First-principles data

Task: estimate the sX-LDA result for a neutral vacant S site (Va_S) (site 2 of 2) in trigonal Zn6S5Se [P31m] (36-atom host supercell).
Answer: calculated widest gap in the density of states around E_F 2.668 eV and calculated energy gap between occupied and unoccupied states 2.668 eV

Q: What does HSE06 hybrid DFT give for monoclinic nickel oxalate [P2_1/c] (remark: not the ground state)?
A: The calculated widest gap in the density of states around E_F is 4.497 eV, the calculated energy gap between occupied and unoccupied states is 4.497 eV and the maximum local spin moment is 1.763 μ_B.

Q: What does r2SCAN meta-GGA give for a neutral Ga vacancy (6-fold site) in MgZnGa4O8 [R3m] (56-atom cell)?
A: The calculated widest gap in the density of states around E_F is 2.316 eV.
In the lab, undoped Zn0.5Mg0.5Ga2O4 (alloy, spinel, Fd-3m) shows an optical gap of 4.75 eV (single crystal, optical absorption).

Q: What does HSE06 hybrid DFT give for lithium niobate-type magnesium titanate?
A: The calculated widest gap in the density of states around E_F is 5.143 eV and the calculated energy gap between occupied and unoccupied states is 5.143 eV.
In experiments on MgTiO3 (geikielite, R-3), the band gap is 3.7 eV.

Q: What does DD-RSH-CAM give for Cs2Pt3Se4 [Fmmm]?
A: The calculated widest gap in the density of states around E_F is 2.796 eV and the calculated energy gap between occupied and unoccupied states is 2.796 eV.

Q: What does DD-r2SCANH give for a Ce-on-Sr substitution (Ce_Sr) (6-fold site) in palmierite-type strontium orthovanadate (sublattice concentration 1/6) (remark: doubtful)?
A: The calculated widest gap in the density of states around E_F is 3.027 eV.
In the lab, undoped Sr3V2O8 (rhombohedral, R-3m) shows an optical gap of 3.85 eV (fundamental absorption boundary, optical absorption).

Task: estimate the WC result for a neutral Be self-interstitial (Be_i) in tetragonal BeCu2I4 [I-42m] (35-atom host supercell).
Answer: calculated widest gap in the density of states around E_F 1.886 eV and calculated energy gap between occupied and unoccupied states 1.886 eV

Task: estimate the EV93 result for Mn substituting for Cu in SrYCuSe3 [Cmcm] (1 in 6).
Answer: calculated widest gap in the density of states around E_F 1.075 eV and calculated energy gap between occupied and unoccupied states 0.000 eV

Q: What does DD-PBE0 give for rhombohedral Ga3B2P5 [R3m]?
A: The calculated widest gap in the density of states around E_F is 1.225 eV and the calculated energy gap between occupied and unoccupied states is 1.225 eV.

Task: estimate the HSE06 hybrid DFT result for a Br-on-Te substitution (Br_Te) (next to 2 Cd and 2 Zn) in orthorhombic Cd3Zn2SeTe4 [F222] (sublattice concentration 1/12).
Answer: calculated widest gap in the density of states around E_F 1.362 eV and calculated energy gap between occupied and unoccupied states 0.000 eV

Q: What does r2SCAN+D3(BJ) give for a Zr-on-Ta substitution (Zr_Ta) in rhombohedral Ta2W2O11 [R-3m] (sublattice concentration 1/4)?
A: The calculated widest gap in the density of states around E_F is 3.131 eV and the calculated energy gap between occupied and unoccupied states is 0.000 eV.

Q: What does HSE06 hybrid DFT give for a neutral As vacancy (next to 1 Al and 3 Ga) in Ga3Al5P4As4 [R3m] (48-atom cell) (remark: doubtful)?
A: The calculated widest gap in the density of states around E_F is 0.616 eV, the net μ_spin per cell is 0.500 μ_B and the maximum local spin moment is 0.063 μ_B.